First-principles data

According to r2SCAN, NiPt$_{8}$ (I4/mmm) (remark: doubtful: it includes the strain energy of another functional's geometry) has a formation energy per atom of 0.0 eV per atom.
According to r2SCAN+rVV10, ordered Zr$_{0.75}$Ti$_{0.25}$Se$_{2}$ (Cmmm) (remark: doubtful: it includes the strain energy of another functional's geometry) has a formation energy per atom of -1.3 eV per atom.
According to PBEsol, TlHg$_{2}$LiSe$_{4}$ (I$\bar{4}$2m) has a formation energy per atom of -0.4 eV per atom.
According to MACE-MPA-0 (machine-learned potential), CuScSO (R3m) has a formation energy per atom of -1.8 eV per atom.
According to r2SCAN+SOC, SnCd$_{2}$S$_{3}$ (C2/c) (remark: doubtful: it includes the strain energy of another functional's geometry) has a formation energy per atom of -0.6 eV per atom.
At the SevenNet-l3i5 (machine-learned potential) level, Ti$_{2}$NbO$_{6}$ (P312) shows a formation energy per atom of -2.8 eV per atom.
At the MACE-MPA-0 (machine-learned potential) level, Ru6CoSi7 (P4/mmm) shows a formation energy per atom of -0.6 eV per atom.
At the MACE-MPA-0 (machine-learned potential) level, AuSrO$_{2}$ (C2/m) shows a formation energy per atom of -1.6 eV per atom.